Calculated properties

| compound | symmetry | system | theory | on-site force constant of Co along the softest direction [eV/Å²] | on-site force constant of Co along the intermediate principal axis [eV/Å²] | on-site spring constant k_max of cobalt in the direction of greatest stiffness [eV/Å²] |
|---|---|---|---|---|---|---|
| alpha-Al2O3 | R-3c | interstitial Co, charge +1, 2 unpaired electrons | PBEsol | 14.5 | 14.5 | 23.9 |